Simulation summary

DFT-r2SCAN gives In$_{2}$Ir$_{2}$O$_{7}$ [Fd$\bar{3}$m, #227] a mean phonon frequency of 340 cm⁻¹, a Θ$_{D}$ from the first moment of the phonon DOS of 653 K, a width of the widest forbidden frequency range between phonon bands of 125 cm⁻¹, a zero-point energy correction of 63.3 meV/atom and a specific isochoric heat capacity c$_{v}$ at T = 298 K of 0.294 J/(g K). DFT-r2SCAN predicts that ZnP3O9 [Cc] has a mean phonon frequency of 491 cm⁻¹, a Θ$_{D}$ from the first moment of the phonon DOS of 943 K, a width of the widest forbidden frequency range between phonon bands of 169 cm⁻¹, a zero-point energy correction of 91.4 meV/atom and a specific isochoric heat capacity c$_{v}$ at T = 298 K of 0.701 J/(g K). DFT-r2SCAN gives HoMn$_{6}$Sn$_{6}$ [P6/mmm, #191] a holmium phonon band centre of 89 cm⁻¹, a manganese phonon band centre of 169 cm⁻¹ and a tin phonon band centre of 113 cm⁻¹. r2SCAN+rVV10 predicts that C$_{8}$H$_{12}$FeK$_{2}$N$_{12}$ [R$\bar{3}$, #148] has a potassium phonon band centre of 118 cm⁻¹, an iron phonon band centre of 347 cm⁻¹, a carbon phonon band centre of 803 cm⁻¹, a nitrogen phonon band centre of 572 cm⁻¹ and a hydrogen phonon band centre of 1694 cm⁻¹. r2SCAN+U gives MnSeO$_{4}$·H$_{2}$O [C2/c, #15] a manganese phonon band centre of 184 cm⁻¹, a hydrogen phonon band centre of 1689 cm⁻¹, a selenium phonon band centre of 335 cm⁻¹ and an oxygen phonon band centre of 433 cm⁻¹. r2SCAN+U predicts that Ba$_{3}$Mo$_{2}$O$_{8}$ [C2, #5] has a barium phonon band centre of 93 cm⁻¹, a molybdenum phonon band centre of 247 cm⁻¹ and an oxygen phonon band centre of 368 cm⁻¹. r2SCAN+rVV10 predicts that Cs4Au2BiSb [Amm2] has a cesium phonon band centre of 51 cm⁻¹, a gold phonon band centre of 61 cm⁻¹, a bismuth phonon band centre of 72 cm⁻¹ and an antimony phonon band centre of 102 cm⁻¹. DFT-r2SCAN gives YCuSe$_{2}$ [P3m1, #156] an yttrium phonon band centre of 141 cm⁻¹, a copper phonon band centre of 110 cm⁻¹ and a selenium phonon band centre of 149 cm⁻¹.